- wurtzite AlN (P63mc), Na on Al's site, charge -1, spin 1/2, about Cs symmetry: HSE06 total aluminum spin population 0.00 electrons, total nitrogen spin population 0.97 electrons, total sodium spin population 0.03 electrons
- θ-Al2O3 (C2/m), N on O's site next to a vacancy of Al, charge -3, spin 1/2, on the Al site with 4 O at a mean 1.77 Å and the O site with 3 Al at a mean 1.83 Å, about Cs symmetry: HSE06 total aluminum spin population 0.00 electrons, total nitrogen spin population 0.90 electrons, total oxygen spin population 0.10 electrons